Calculated properties

We ran RPBE//r2SCAN+rVV10 on the etch step (*Si)2(*SiCl)SnCl + HCl(g) → (*Si)2SnCl2 + *SiHCl (HCl breaking the Sn-Si dimer bond; Sn in place of the reacting Si atom) on Cl/Si(100)-(2×1) with Cl-Si-Si-Cl dimers (in-plane cell area of 1.18 nm²) (remark: not checked against measurements) and found that its reactant adsorption energy (negative if bound) is 0.02 eV and its reaction energy from separated reactants to product is 1.02 eV.

When CH<sub>3</sub>CH<sub>2</sub>CH<sub>2</sub>CH* → CH<sub>3</sub>CH<sub>2</sub>CH<sub>2</sub>C* + H* on Ru(10-15) is calculated with rev-vdW-DF2 (remark: not checked against measurements), the reaction energy with each species adsorbed separately is -0.71 eV.

When interstitial Cr in Ge is calculated with DD-RSH-CAM (remark: this charge state isn't settled), the nearest-neighbour Cr–Ge distance, charge state +1 is 2.56 Å.

We ran LAK + Landauer transport on the (21-31) twin boundary in WC-type WC (remark: the same calculation in r2SCAN missed its lab check on pure metals' clean boundaries) and found that its RA product is 15.2 fΩ m², its mean probability of electron backscattering at the interface is 75.8 % and its area-normalized Landauer conductance is 0.04971 ×10¹⁵ S/m².

When a Zn atom (bonded to 4 O; 2.60 Å from the defect) at interstitial H (charge +1; as a hydroxyl; nearest metals Ga at 2.4 Å, In at 2.5 Å, Ga at 2.5 Å, Zn at 2.6 Å and Ga at 2.9 Å) in amorphous In-Ga-Zn-O (In:Ga:Zn = 2:2:1) is calculated with r²SCAN (remark: such values missed their lab check; a learned potential made the glass), the ⁶⁷Zn NQCC (C_Q) is 14.8 MHz and the η<sub>Q</sub> is 0.58.

We ran optB88-vdW//rev-vdW-DF2 on the reaction Mo(PhEt)2* → Mo(cyclo[C(CHCH3)CHCHCHCHCH])(PhEt)* + H* on Mo(110) precovered with 0.6 PhEt per nm² (1.75 nm² cell, PhEt: ethylbenzene) (remark: the same calculation in rev-vdW-DF2 missed its lab check on clean surfaces' barriers) and found that its intrinsic activation energy of the surface step, from the adsorbed reactant is 0.26 eV and its change in transition-state energy from the clean surface, with both energies relative to the gas is 0.06 eV.

We ran r2SCAN+rVV10 on the reaction SiH2Cl2(g) → SiH2Cl* + Cl* (dissociative adsorption; SiH2Cl goes to the Ge atom and Cl to the Si atom) at the two atoms of one dimer (bare Ge and bare Si) on otherwise hydrogen-covered germanium (001)-(2×1) surface (surface supercell of 2.56 nm²) (remark: this method missed its lab check on barriers; a barrierless path may exist) and found that its E<sub>a</sub> from the adsorbed state is 0.10 eV, its saddle-point energy relative to the separated reactants is -0.28 eV, its E<sub>a</sub>,rev is 1.74 eV and its effective energy barrier (largest climb from any state to any later state on the path) is 0.10 eV.

We ran scalar-relativistic r2SCAN on a pair of neutral Cl and Y atoms in vacuum (energy: CM frame, scattering: classical, potential: repulsive part, state: lowest found) (remark: not checked against measurements) and found that its σ<sub>m</sub> at 100 eV is 4.16 Å², its σ<sub>m</sub> at 300 eV is 2.46 Å², its σ<sub>m</sub> at 1000 eV is 1.18 Å² and its σ<sub>m</sub> at 3000 eV is 0.568 Å².

When an O atom (bonded to 3 Ga at 1.78 to 2.11 Å) in amorphous Ga-Zn oxide (Ga:Zn = 5:1) (defect-free, quenched sample 1) is calculated with LAK on r2SCAN geometries (remark: such values missed their lab check; a learned potential made the glass), the ¹⁷O quadrupole coupling constant (C_Q) is 4.97 MHz.

We ran harmonic transition-state theory on rev-vdW-DF2 on the SiH<sub>2</sub>CH<sub>2</sub>CHCH<sub>2</sub>* fragmentation step giving CH<sub>2</sub>CHCH<sub>2</sub>* + SiH<sub>2</sub>* on a CoSi(100) slab with an Co/Si mixed termination (remark: this method missed its lab check on barriers) and found that its log10 k<sub>fwd</sub> (s⁻¹) at 200 °C is 2.4, its log10 k<sub>fwd</sub> (s⁻¹) at 300 °C is 4.2, its log10 k<sub>fwd</sub> (s⁻¹) at 400 °C is 5.5 and its log10 of the reverse rate constant in s⁻¹ at 300 °C, per site at unit coverages is 6.8.

We ran PBEsol on t-HfO<sub>2</sub> (space group P42/nmc) with uncompensated vacancies on 4.69% of the O sublattice (unstrained Hf<sub>32</sub>O<sub>61</sub> supercell) (remark: the same calculation in r2SCAN+rVV10 missed its lab check) and found that its E − E_Pca2_1 is 64.2 meV per formula unit.

We ran PBEsol ΔSCF on r2SCAN geometries on an Al atom (bonded to 4 O at 1.72 to 1.92 Å; 2.7 Å from the defect's centre; 5.3 Å into the amorphous Al2O3 from the electrode's outer plane) at an O vacancy (3.8 Å into the amorphous Al2O3 from the electrode's outer plane) in a stack of metal-insulator-metal stack (amorphous Al<sub>2</sub>O<sub>3</sub>, TiN(001) electrodes, O excess of 5.2 atoms/nm²) (remark: atoms' shifts narrowly missed their lab check; one small model of the interface; the stack has a lower, rebuilt form; the shift's zero is unsure by a few tenths of an eV; the frozen core made Al's shifts 12% off in test molecules) and found that its ΔBE(Al 2p) vs. the defect-free a-Al<sub>2</sub>O<sub>3</sub> average at 3–5.5 Å from the metal is 0.73 eV, its Al 2p binding energy shift due to initial-state effects, taking as reference the mean line 3 to 5.5 Å from the metal in the defect-free amorphous Al<sub>2</sub>O<sub>3</sub> layer is 0.59 eV and its final-state relaxation contribution to the Al 2p BE shift relative to the average for atoms 3 to 5.5 Å from the metal in pristine amorphous Al<sub>2</sub>O<sub>3</sub> is 0.14 eV.

We ran r2SCAN with spin–orbit coupling on LaRh2Si2 (I4/mmm) (r2SCAN structure) and found that its average Fermi velocity is 5.34 ×10⁵ m/s.

When a bilayer of WSSe (S-W-Se from the bottom) in AbA CaC stacking (stacking notation starts at the bottom, capitals mark anions) is calculated with rev-vdW-DF2 with spin-orbit coupling (remark: not checked against measurements), the valence band edge E<sub>v</sub>(K) relative to the vacuum above the top surface is -4.369 eV, the contribution of layer 1 from the bottom to the valence band maximum is 99 %, the contribution of layer 2 from the bottom to the valence band maximum is 1 %, the E<sub>CBM</sub>(0.55 Γ→K) − E<sub>vac</sub> (top side) is -3.662 eV, the CBM weight on layer 1 from the bottom is 7 % and the CBM weight on layer 2 from the bottom is 93 %.

When interstitial Cu in β-SiC (defects of charge +1 at 1 × 10²⁰ cm⁻³, no scattering by free electrons or holes) is calculated with r2SCAN + T-matrix and Boltzmann transport (remark: this method missed its lab check on dopants that give free carriers; the defect's scattering is probably a little low; may not be converged in the phonon mesh), the k<sub>L</sub> (T = 200 K) is 311 W/(m K), the k<sub>L</sub> (T = 400 K) is 179 W/(m K) and the k<sub>L</sub> (T = 600 K) is 128 W/(m K).

When the reaction O(g) → O(surface) on initially bare Cu(110), after adsorbing 22.3 O per nm² (0.72 nm² cell) is calculated with rev-vdW-DF2//r2SCAN+rVV10 (remark: r2SCAN+rVV10 missed its lab check; a rebuilt layer, which a real surface needn't reach; r2SCAN+rVV10's magnetism here may be an artefact), the integral reaction energy at this coverage, averaged from zero coverage is -4.53 eV.